DFT results

Within r²SCAN, Ru$_2$RhNi (P2/m, no. 10) is found to have a bulk resistivity at room temperature of 14 micro-ohm cm.